We ran r2SCAN meta-GGA on Al2MnTe4 (space group I-42m) and found that its net magnetization is 0.0 μB per atom.
When AlNi5 (space group Cmmm) is calculated with DFT-LDA, the net magnetization is 0.2 μB per atom.